First-principles data

Crystal	Space group	Functional	Remark	Mixing enthalpy with respect to I-4m2 CaMnRhP2 and I-4m2 CaMnRhAs2 [meV atom⁻¹]
Ca2Mn2Rh2AsP3	#5	optB86b-vdW	doubtful: it includes the strain energy of another functional's geometry	3.134